orthorhombic NiPtGe2 in #31 by DFT (PBEsol) → DOS near EF (about ±0.4 eV) 0.327 states/eV per atom
TiNiCdTe4, two-dimensional (2D) nanosheet by DFT-LDA → DOS near EF (about ±0.4 eV) 0.849 states/eV per atom